Simulation summary

compound  symmetry  case  method  result
Ga<sub>4</sub>AlSb<sub>5</sub>  I-4  -  r2SCAN  ρ 5.244 g/cm³; average nearest-neighbor distance 2.658 Å; a 9.712 Å; cell parameter along the c axis 6.142 Å; mean bond length between the Sb site and its 4 nearest neighbours 2.660 Å
CdHgS<sub>2</sub>  P3m1  2/2 SL  r2SCAN  ρ 6.086 g/cm³; average nearest-neighbor distance 2.554 Å; a 4.180 Å; cell parameter along the c axis 13.60 Å; mean Cd–neighbor distance (4 nearest neighbors) 2.549 Å; mean Hg–neighbor distance (4 nearest neighbors) 2.564 Å
Mg<sub>2</sub>CdZn<sub>2</sub>Se<sub>5</sub>  R3m  -  r2SCAN  ρ 4.503 g/cm³; average nearest-neighbor distance 2.516 Å; a 4.146 Å; cell parameter along the c axis 51.04 Å; mean bond length between the Se site and its 4 nearest neighbours 2.545 Å
BaAu<sub>2</sub>SiTe<sub>4</sub>  I222  -  r2SCAN  ρ 6.593 g/cm³; average nearest-neighbor distance 2.695 Å; a 7.181 Å; lattice parameter b 8.467 Å; cell parameter along the c axis 8.862 Å; mean bond length between the Si site and its 4 nearest neighbours 2.540 Å
MgCdPbZnSe<sub>4</sub>  I-4  -  HSE06  ρ 5.183 g/cm³; average nearest-neighbor distance 2.578 Å; a 6.254 Å; cell parameter along the c axis 11.88 Å; mean Mg–neighbor distance (4 nearest neighbors) 2.596 Å; mean Cd–neighbor distance (4 nearest neighbors) 2.681 Å
LiKO  R3m  -  PBEsol  ρ 2.260 g/cm³; average nearest-neighbor distance 2.210 Å; a 3.442 Å; cell parameter along the c axis 13.33 Å; mean bond length between the Li site and its 3 nearest neighbours 2.005 Å
Ag<sub>2</sub>GaBSeS<sub>3</sub>  P1  -  r2SCAN  ρ 5.027 g/cm³; average nearest-neighbor distance 2.154 Å; a 5.598 Å; lattice parameter b 5.771 Å; cell parameter along the c axis 6.206 Å; average nearest-neighbor distance for sulfur atoms 1.931 Å
CuCdGaTe<sub>3</sub>  Cm  -  PBEsol  ρ 5.985 g/cm³; average nearest-neighbor distance 2.597 Å; a 14.40 Å; lattice parameter b 4.345 Å; cell parameter along the c axis 6.165 Å; lattice parameter β (conventional cell) 115.3 deg